Simulation summary

CsAcMo2O8 (P-3m1) | r²SCAN shifted to the HSE06 gap | refractive index at 589 nm (across c) 1.75 | refractive index at 589 nm (along c) 1.79
C6H18I6N2Pb (P21/c) | r²SCAN+rVV10 shifted to the HSE06 gap | refractive index at 589 nm (at 33° from c) 2.05 | refractive index at 589 nm (along b) 2.10 | refractive index at 589 nm (at 41° from a) 2.19
Sr2CrN3 (P-1) | r²SCAN shifted to the HSE06 gap | refractive index at 589 nm (at 4° from a) 2.55 | refractive index at 589 nm (nearly perpendicular to the ac plane) 2.77 | refractive index at 589 nm (at 20° from c) 3.33
NpO3F2 (C2/m) | r²SCAN+rVV10 shifted to the HSE06 gap | refractive index at 589 nm (along b) 1.73 | refractive index at 589 nm (at 32° from c) 1.98 | refractive index at 589 nm (at 35° from a) 3.49
La2AgAlS5 (Cmc21) | r²SCAN shifted to the HSE06 gap | refractive index at 589 nm (along a) 2.80 | refractive index at 589 nm (along b) 2.84 | refractive index at 589 nm (along c) 2.80
Ba8Bi4O17 (Cm) | r²SCAN shifted to the HSE06 gap | refractive index at 589 nm (along b) 2.34 | refractive index at 589 nm (at 16° from c) 2.56 | refractive index at 589 nm (at 33° from a) 2.54
Rb3Dy3HfS8 (R-3m) | r²SCAN+rVV10 shifted to the HSE06 gap | refractive index at 589 nm (across c) 2.36 | refractive index at 589 nm (along c) 2.19
CaMo2O(PO4)2 (Pnma) | r²SCAN+U shifted to the HSE06 gap | refractive index at 589 nm (along a) 1.92 | refractive index at 589 nm (along b) 1.91 | refractive index at 589 nm (along c) 1.88
Bi4FeS7 (C2/m) | r²SCAN shifted to the HSE06 gap | refractive index at 589 nm (at 26° from c) 3.39 | refractive index at 589 nm (at 12° from a) 3.78 | refractive index at 589 nm (along b) 4.19
CsZnScSe3 (Cmcm) | r²SCAN+rVV10 shifted to the HSE06 gap | refractive index at 589 nm (along a) 2.65 | refractive index at 589 nm (along b) 2.41 | refractive index at 589 nm (along c) 2.64
K2MgSnPo4 (I-42m) | r²SCAN shifted to the HSE06 gap + spin-orbit coupling | refractive index at 589 nm (across c) 2.63 | refractive index at 589 nm (along c) 2.75
KLuPo2 (P63/mmc) | r²SCAN+rVV10 shifted to the HSE06 gap | refractive index at 589 nm (across c) 3.39 | refractive index at 589 nm (along c) 2.93
BiSeBr (Pnma) | r²SCAN shifted to the HSE06 gap + spin-orbit coupling | refractive index at 589 nm (along a) 3.43 | refractive index at 589 nm (along b) 4.07 | refractive index at 589 nm (along c) 3.68
AsS2 (C2) | r²SCAN+rVV10 shifted to the HSE06 gap | refractive index at 589 nm (perpendicular to the ab plane) 2.67 | refractive index at 589 nm (along b) 2.95 | refractive index at 589 nm (along a) 3.23
Na3Ni2SnO6 (P-1) | r²SCAN+U shifted to the HSE06 gap | refractive index at 589 nm (at 10° from c) 1.98 | refractive index at 589 nm (at 60° from a) 2.52 | refractive index at 589 nm (at 31° from b) 3.68
NaBaPS4 (P21/m) | r²SCAN+rVV10 shifted to the HSE06 gap | refractive index at 589 nm (at 40° from c) 2.09 | refractive index at 589 nm (along b) 2.12 | refractive index at 589 nm (at 27° from a) 2.14
MgMn2(PO4)2 (P1) | r²SCAN+U shifted to the HSE06 gap | refractive index at 589 nm (at 12° from c) 1.63 | refractive index at 589 nm (at 19° from a) 1.64 | refractive index at 589 nm (at 46° from b) 1.65
MgSnO3 (Pnma) | r²SCAN shifted to the HSE06 gap | refractive index at 589 nm (along a) 1.92 | refractive index at 589 nm (along b) 1.92 | refractive index at 589 nm (along c) 1.91
ZnInAlTe4 (I-4) | r²SCAN+rVV10 shifted to the HSE06 gap | refractive index at 589 nm (across c) 3.23 | refractive index at 589 nm (along c) 3.29
BaHgZnF6 (P312) | r²SCAN shifted to the HSE06 gap | refractive index at 589 nm (across c) 1.54 | refractive index at 589 nm (along c) 1.52
Tl2BaSn2S4 (C2/m) | r²SCAN+rVV10 shifted to the HSE06 gap | refractive index at 589 nm (at 55° from c) 2.66 | refractive index at 589 nm (at 28° from a) 3.11 | refractive index at 589 nm (along b) 3.76
SrHgNpBr6 (P312) | r²SCAN+rVV10 shifted to the HSE06 gap | refractive index at 589 nm (across c) 1.94 | refractive index at 589 nm (along c) 1.89
MgMn4Si8O22 (P1) | r²SCAN+U shifted to the HSE06 gap | refractive index at 589 nm (at 12° from c) 1.21 | refractive index at 589 nm (at 36° from b) 1.66 | refractive index at 589 nm (at 59° from b) 2.06
SrSnV2O8 (P-3m1) | r²SCAN shifted to the HSE06 gap | refractive index at 589 nm (across c) 1.91 | refractive index at 589 nm (along c) 1.99
Rb2VCl4F (P4/mmm) | r²SCAN+U+rVV10 shifted to the HSE06 gap | refractive index at 589 nm (across c) 1.69 | refractive index at 589 nm (along c) 1.59
Sr2LaUO6 (P21/c) | r²SCAN+U shifted to the HSE06 gap | refractive index at 589 nm (nearly perpendicular to the ab plane) 1.97 | refractive index at 589 nm (along b) 1.98 | refractive index at 589 nm (at 6° from a) 1.99
Ag2GeS3 (Cmc21) | r²SCAN shifted to the HSE06 gap | refractive index at 589 nm (along a) 2.90 | refractive index at 589 nm (along b) 2.89 | refractive index at 589 nm (along c) 3.06
ordered PbBr0.5Cl1.5 (P3m1) | r²SCAN+rVV10 shifted to the HSE06 gap | refractive index at 589 nm (across c) 2.19 | refractive index at 589 nm (along c) 2.07
C16H14N2S3 (P-1) | r²SCAN+rVV10 shifted to the HSE06 gap | refractive index at 589 nm (at 43° from a) 1.81 | refractive index at 589 nm (at 35° from c) 1.91 | refractive index at 589 nm (at 32° from b) 2.04
FrLiZnSe2 (I-4m2) | r²SCAN+rVV10 shifted to the HSE06 gap | refractive index at 589 nm (across c) 2.37 | refractive index at 589 nm (along c) 2.31
Fe2H2Br7 (P1) | r²SCAN+U+rVV10 shifted to the HSE06 gap | refractive index at 589 nm (at 32° from b) 1.95 | refractive index at 589 nm (at 38° from c) 2.01 | refractive index at 589 nm (at 31° from a) 2.25
ordered Rb1.5Li0.5CeS3 (C2/m) | r²SCAN+rVV10 shifted to the HSE06 gap | refractive index at 589 nm (perpendicular to the ab plane) 2.29 | refractive index at 589 nm (along b) 2.60 | refractive index at 589 nm (along a) 2.60